Within PBEsol on r2SCAN geometries, lanthanum replacing rhodium at the intrinsic stacking fault on the (111) plane in Rh (space group Fm$\bar{3}$m) (remark: not checked against measurements) is found to have a segregation energy at the site closest to the fault plane (negative = bound) of -0.223 eV.